DFT results

crystal  theory  remark  activation energy (Ea) relative to the adsorbed reactant state [eV]  apparent activation barrier, referenced to the gas-phase reactant [eV]
NHNH* dissociation to NHN* + H* at the (111) surface of molybdenum  RPBE//rev-vdW-DF2  -  0.87  -1.35
the reaction BH2N(C(CH3)(NCH3))(CH3)* → BHN(C(CH3)(NCH3))(CH3)* + H* on Ru(0001)  r²SCAN+rVV10//rev-vdW-DF2  the same calculation in rev-vdW-DF2 missed its lab check  0.15  -3.87